Relaxed structures from a DFT study of H2O adsorbed on Mo(321) precovered with 9.0 CO per nm²

They can include metastable forms and reference structures, such as a clean host or a free molecule. Learned potentials proposed many of the starting structures, and made any amorphous part.

A slab (C10H2Mo66O11), relaxed in rev-vdW-DF2 with the first 30 atoms held:
89
Lattice="9.9571 0 0 -1.9914 11.1768 0 0 0 25" pbc="T T F"
Mo 0 0 6
Mo 7.966 1.863 6
Mo 5.974 3.726 6
Mo 3.983 5.588 6
Mo 1.991 7.451 6
Mo 0 9.314 6
Mo 2.987 0.532 6.841
Mo 0.996 2.395 6.841
Mo 8.961 4.258 6.841
Mo 6.97 6.121 6.841
Mo 4.978 7.983 6.841
Mo 2.987 9.846 6.841
Mo 5.974 1.065 7.683
Mo 3.983 2.927 7.683
Mo 1.991 4.79 7.683
Mo 0 6.653 7.683
Mo 7.966 8.516 7.683
Mo 5.974 10.379 7.683
Mo 8.961 1.597 8.525
Mo 6.97 3.46 8.525
Mo 4.978 5.322 8.525
Mo 2.987 7.185 8.525
Mo 0.996 9.048 8.525
Mo -0.996 10.911 8.525
Mo 3.983 0.266 9.366
Mo 1.991 2.129 9.366
Mo 0 3.992 9.366
Mo 7.966 5.854 9.366
Mo 5.974 7.717 9.366
Mo 3.983 9.58 9.366
Mo 6.974 0.786 10.226
Mo 4.981 2.663 10.193
Mo 2.986 4.517 10.153
Mo 0.991 6.388 10.171
Mo -0.983 8.246 10.178
Mo 6.977 10.1 10.219
Mo 3.997 6.929 11.016
Mo 2.022 8.783 11.035
Mo 0.034 1.298 11.055
Mo 8.007 3.166 11.075
Mo 6.014 5.031 11.079
Mo 0.035 10.653 11.085
Mo 2.999 1.864 11.877
Mo 1.022 3.714 11.88
Mo 8.958 5.585 11.888
Mo 6.985 7.428 11.904
Mo 5.008 9.281 11.946
Mo 3.031 11.163 11.918
Mo 2.064 6.038 12.632
Mo 6.024 2.364 12.705
Mo 3.986 4.24 12.718
Mo 0.069 7.928 12.666
Mo 8.028 9.713 12.726
Mo 8.012 0.422 12.78
Mo 5.041 6.673 13.522
Mo 8.899 2.936 13.552
Mo 6.908 4.716 13.619
Mo 0.972 10.408 13.576
Mo 0.913 1.041 13.69
Mo 2.965 8.463 13.651
Mo 1.871 3.509 14.278
Mo 6.013 0.013 14.419
Mo 3.871 1.742 14.386
C 5.064 3.659 14.404
Mo -0.165 5.444 14.374
C 1.536 6.999 14.428
Mo 7.872 7.28 14.402
C 7.37 1.888 14.489
C 7.461 10.826 14.506
C -0.281 9.129 14.592
Mo 5.81 9.226 14.611
C 5.82 6.976 15.288
C 3.601 9.173 15.341
C 0.539 1.771 15.538
O 6.933 1.477 15.614
O 4.847 3.27 15.625
O 1.137 6.668 15.606
O -0.825 8.63 15.585
O 7.066 10.499 15.674
C 8.506 4.755 15.791
C 3.399 0.43 15.881
O 2.502 4.412 16.15
O 6.569 7.522 16.158
O 4.273 9.794 16.213
H 3.467 4.218 16.297
H 2.298 5.374 16.263
O 0.318 2.008 16.658
O 7.843 4.434 16.702
O 1.194 11.033 16.872

A slab (C10H2Mo66O11), relaxed in rev-vdW-DF2 with the first 30 atoms held:
89
Lattice="9.9571 0 0 -1.9914 11.1768 0 0 0 25" pbc="T T F"
Mo 0 0 6
Mo 7.966 1.863 6
Mo 5.974 3.726 6
Mo 3.983 5.588 6
Mo 1.991 7.451 6
Mo 0 9.314 6
Mo 2.987 0.532 6.841
Mo 0.996 2.395 6.841
Mo 8.961 4.258 6.841
Mo 6.97 6.121 6.841
Mo 4.978 7.983 6.841
Mo 2.987 9.846 6.841
Mo 5.974 1.065 7.683
Mo 3.983 2.927 7.683
Mo 1.991 4.79 7.683
Mo 0 6.653 7.683
Mo 7.966 8.516 7.683
Mo 5.974 10.379 7.683
Mo 8.961 1.597 8.525
Mo 6.97 3.46 8.525
Mo 4.978 5.322 8.525
Mo 2.987 7.185 8.525
Mo 0.996 9.048 8.525
Mo -0.996 10.911 8.525
Mo 3.983 0.266 9.366
Mo 1.991 2.129 9.366
Mo 0 3.992 9.366
Mo 7.966 5.854 9.366
Mo 5.974 7.717 9.366
Mo 3.983 9.58 9.366
Mo 6.982 0.802 10.197
Mo 4.972 2.65 10.214
Mo 2.981 4.515 10.175
Mo 0.994 6.393 10.22
Mo -0.985 8.24 10.181
Mo 6.978 10.106 10.198
Mo 7.989 3.179 11.029
Mo 2.01 8.772 11.032
Mo 0.032 10.646 10.999
Mo 0.041 1.328 11.085
Mo 6.006 5.019 11.066
Mo 4.011 6.912 11.073
Mo 3.011 1.868 11.916
Mo 0.997 3.727 11.903
Mo -0.973 5.593 11.922
Mo 6.957 7.45 11.873
Mo 5.003 9.306 11.909
Mo 3.027 11.136 11.909
Mo 8.04 0.428 12.701
Mo 5.998 2.301 12.746
Mo 3.973 4.26 12.727
Mo 2.054 5.995 12.689
Mo 8.092 9.705 12.691
Mo 0.097 7.984 12.75
Mo 0.941 0.991 13.512
Mo 6.905 4.72 13.543
Mo 4.967 6.642 13.505
Mo 1.066 10.457 13.508
Mo 8.875 2.959 13.664
Mo 3.031 8.432 13.667
Mo 7.762 7.165 14.348
C 7.386 1.642 14.435
Mo 1.826 3.391 14.399
C 5.217 3.745 14.415
C 1.387 7.241 14.393
C 7.439 10.886 14.406
Mo 3.916 1.897 14.483
Mo -0.128 5.65 14.529
Mo 5.902 9.267 14.456
Mo 3.865 11.119 14.483
C 1.674 10.96 15.285
C 9.043 3.78 15.447
C 3.909 8.74 15.398
O 6.991 1.289 15.595
O 4.922 3.338 15.623
C 6.312 6.48 15.576
O 1.115 6.833 15.627
O 7.033 10.593 15.59
C 1.444 2.006 15.844
C -1.404 8.217 15.916
O 4.366 0.367 16.16
O 2.526 4.587 16.193
H 2.326 5.554 16.183
H 3.494 4.454 16.324
O 4.662 8.997 16.338
O -0.753 4.496 16.416
O 5.513 6.141 16.383
O 1.257 1.349 16.788
O -0.959 8.759 16.828

A slab (C10H2Mo66O11), relaxed in rev-vdW-DF2 with the first 30 atoms held:
89
Lattice="9.9571 0 0 -1.9914 11.1768 0 0 0 25" pbc="T T F"
Mo 0 0 6
Mo 7.966 1.863 6
Mo 5.974 3.726 6
Mo 3.983 5.588 6
Mo 1.991 7.451 6
Mo 0 9.314 6
Mo 2.987 0.532 6.841
Mo 0.996 2.395 6.841
Mo 8.961 4.258 6.841
Mo 6.97 6.121 6.841
Mo 4.978 7.983 6.841
Mo 2.987 9.846 6.841
Mo 5.974 1.065 7.683
Mo 3.983 2.927 7.683
Mo 1.991 4.79 7.683
Mo 0 6.653 7.683
Mo 7.966 8.516 7.683
Mo 5.974 10.379 7.683
Mo 8.961 1.597 8.525
Mo 6.97 3.46 8.525
Mo 4.978 5.322 8.525
Mo 2.987 7.185 8.525
Mo 0.996 9.048 8.525
Mo -0.996 10.911 8.525
Mo 3.983 0.266 9.366
Mo 1.991 2.129 9.366
Mo 0 3.992 9.366
Mo 7.966 5.854 9.366
Mo 5.974 7.717 9.366
Mo 3.983 9.58 9.366
Mo 6.96 0.81 10.2
Mo 4.981 2.649 10.19
Mo 3.012 4.509 10.195
Mo 1.018 6.364 10.19
Mo -0.995 8.243 10.181
Mo 6.955 10.13 10.198
Mo 0.003 1.321 11.027
Mo 7.986 3.176 11.026
Mo 0.013 10.64 11.019
Mo 6.022 5.048 11.107
Mo 4.04 6.903 11.058
Mo 2.052 8.778 11.063
Mo 3.01 1.807 11.901
Mo 1 3.695 11.933
Mo -0.977 5.571 11.928
Mo 7 7.473 11.874
Mo 5.048 9.31 11.901
Mo 3.008 11.161 11.88
Mo 0.092 7.933 12.644
Mo 7.974 0.519 12.739
Mo 3.977 4.176 12.714
Mo 2.035 6.05 12.675
Mo 8.045 9.789 12.72
Mo 6.019 2.372 12.834
Mo 7.022 4.802 13.512
Mo 3.015 8.518 13.543
Mo 9.027 2.989 13.579
Mo 0.934 1.03 13.659
Mo 4.987 6.627 13.678
Mo 0.976 10.286 13.67
Mo 3.811 1.536 14.286
Mo 3.888 10.883 14.307
Mo 2.102 3.656 14.422
C 1.507 7.295 14.438
Mo 7.94 7.28 14.356
C -0.703 9.158 14.434
C 9.203 0.025 14.46
Mo 0.022 5.62 14.5
Mo 5.891 9.352 14.486
C 3.75 5.237 14.601
C 5.911 2.865 14.777
C 1.789 1.599 15.31
C 9.196 3.755 15.394
C 4.807 7.633 15.371
O 1.098 7.001 15.615
O -1.072 8.738 15.585
C 1.648 10.291 15.566
O 6.875 10.751 15.624
O 3.126 5.005 15.674
C 7.228 6.218 15.945
O 5.899 3.054 15.961
O 2.547 2.161 16.148
O 6.165 0.366 16.437
O -0.444 4.42 16.371
O 4.929 8.279 16.387
H 6.164 1.337 16.619
O 1.819 10.184 16.734
O 6.887 5.728 16.938
H 3.53 11.119 17.046

A slab (C10H2Mo66O11), relaxed in rev-vdW-DF2 with the first 30 atoms held:
89
Lattice="9.9571 0 0 -1.9914 11.1768 0 0 0 25" pbc="T T F"
Mo 0 0 6
Mo 7.966 1.863 6
Mo 5.974 3.726 6
Mo 3.983 5.588 6
Mo 1.991 7.451 6
Mo 0 9.314 6
Mo 2.987 0.532 6.841
Mo 0.996 2.395 6.841
Mo 8.961 4.258 6.841
Mo 6.97 6.121 6.841
Mo 4.978 7.983 6.841
Mo 2.987 9.846 6.841
Mo 5.974 1.065 7.683
Mo 3.983 2.927 7.683
Mo 1.991 4.79 7.683
Mo 0 6.653 7.683
Mo 7.966 8.516 7.683
Mo 5.974 10.379 7.683
Mo 8.961 1.597 8.525
Mo 6.97 3.46 8.525
Mo 4.978 5.322 8.525
Mo 2.987 7.185 8.525
Mo 0.996 9.048 8.525
Mo -0.996 10.911 8.525
Mo 3.983 0.266 9.366
Mo 1.991 2.129 9.366
Mo 0 3.992 9.366
Mo 7.966 5.854 9.366
Mo 5.974 7.717 9.366
Mo 3.983 9.58 9.366
Mo 6.979 0.799 10.2
Mo 4.978 2.649 10.214
Mo 2.987 4.512 10.172
Mo 0.99 6.384 10.216
Mo -0.987 8.239 10.18
Mo 6.979 10.108 10.194
Mo 7.994 3.181 11.028
Mo 2.006 8.767 11.034
Mo 0.024 10.656 11.017
Mo 0.035 1.326 11.056
Mo 6.014 5.022 11.057
Mo 4.012 6.913 11.074
Mo 3.021 1.854 11.913
Mo 1.007 3.697 11.919
Mo -0.966 5.595 11.922
Mo 6.957 7.45 11.871
Mo 5.002 9.302 11.907
Mo 3.027 11.132 11.906
Mo 8.056 0.425 12.689
Mo 3.983 4.254 12.729
Mo 2.049 6.003 12.676
Mo 8.093 9.706 12.695
Mo 6.003 2.295 12.751
Mo 0.095 7.982 12.758
Mo 6.903 4.725 13.543
Mo 4.962 6.639 13.501
Mo 1.08 10.455 13.528
Mo 0.972 1.004 13.626
Mo 8.88 2.962 13.663
Mo 3.017 8.427 13.668
Mo 1.958 3.507 14.304
Mo 7.76 7.157 14.349
C 7.409 1.611 14.426
C 5.25 3.738 14.433
C 1.392 7.231 14.398
Mo 5.875 9.25 14.45
C 7.452 10.848 14.416
Mo 3.91 1.91 14.494
Mo -0.127 5.652 14.528
Mo 3.874 11.112 14.477
C 1.686 10.955 15.304
C 8.95 3.814 15.43
C 3.9 8.716 15.4
O 7.011 1.263 15.589
C 0.992 1.522 15.595
O 4.935 3.327 15.635
C 6.311 6.47 15.577
O 1.128 6.812 15.634
O 7.016 10.54 15.588
C -1.394 8.197 15.918
O 2.531 4.572 16.129
O 4.353 0.385 16.178
H 2.28 5.531 16.199
H 3.49 4.449 16.338
O 4.644 8.968 16.348
O 9.153 4.478 16.423
O 5.515 6.128 16.388
O 0.964 1.659 16.751
O -0.946 8.737 16.831

A slab (C10Mo66O10), relaxed in rev-vdW-DF2 with the first 30 atoms held:
86
Lattice="9.9571 0 0 -1.9914 11.1768 0 0 0 25" pbc="T T F"
Mo 0 0 6
Mo 7.966 1.863 6
Mo 5.974 3.726 6
Mo 3.983 5.588 6
Mo 1.991 7.451 6
Mo 0 9.314 6
Mo 2.987 0.532 6.841
Mo 0.996 2.395 6.841
Mo 8.961 4.258 6.841
Mo 6.97 6.121 6.841
Mo 4.978 7.983 6.841
Mo 2.987 9.846 6.841
Mo 5.974 1.065 7.683
Mo 3.983 2.927 7.683
Mo 1.991 4.79 7.683
Mo 0 6.653 7.683
Mo 7.966 8.516 7.683
Mo 5.974 10.379 7.683
Mo 8.961 1.597 8.525
Mo 6.97 3.46 8.525
Mo 4.978 5.322 8.525
Mo 2.987 7.185 8.525
Mo 0.996 9.048 8.525
Mo -0.996 10.911 8.525
Mo 3.983 0.266 9.366
Mo 1.991 2.129 9.366
Mo 0 3.992 9.366
Mo 7.966 5.854 9.366
Mo 5.974 7.717 9.366
Mo 3.983 9.58 9.366
Mo 6.977 0.799 10.202
Mo 4.979 2.649 10.214
Mo 2.988 4.513 10.173
Mo 0.993 6.382 10.216
Mo -0.985 8.239 10.183
Mo 6.979 10.106 10.194
Mo 7.992 3.182 11.028
Mo 2.008 8.768 11.034
Mo 0.027 10.657 11.017
Mo 0.03 1.321 11.057
Mo 6.014 5.022 11.058
Mo 4.017 6.917 11.081
Mo 3.03 1.854 11.908
Mo 1 3.697 11.92
Mo -0.967 5.596 11.921
Mo 6.958 7.453 11.876
Mo 5.007 9.303 11.905
Mo 3.026 11.132 11.91
Mo 8.044 0.42 12.695
Mo 3.983 4.264 12.726
Mo 2.053 6.017 12.681
Mo 8.098 9.715 12.694
Mo 5.99 2.298 12.755
Mo 0.1 7.986 12.75
Mo 6.901 4.737 13.546
Mo 4.964 6.63 13.507
Mo 1.079 10.458 13.535
Mo 0.966 1.009 13.621
Mo 8.837 2.951 13.663
Mo 3.03 8.437 13.67
Mo 1.872 3.492 14.216
Mo 7.782 7.173 14.347
C 7.383 1.608 14.434
C 1.41 7.256 14.42
Mo 5.899 9.231 14.444
C 7.447 10.859 14.421
Mo 3.902 1.94 14.509
C 5.237 3.789 14.451
Mo -0.084 5.637 14.532
Mo 3.841 11.128 14.488
C 1.667 10.991 15.307
C 8.909 3.83 15.418
C 3.917 8.735 15.4
O 6.99 1.263 15.601
C 0.965 1.588 15.579
O 4.911 3.346 15.627
O 1.114 6.83 15.627
O 7.006 10.55 15.588
C 6.424 6.478 15.679
C -1.366 8.251 15.889
O 4.331 0.394 16.199
O 4.67 8.975 16.342
O 9.127 4.477 16.419
O 5.712 6.139 16.548
O 0.932 1.74 16.734
O -0.91 8.811 16.784
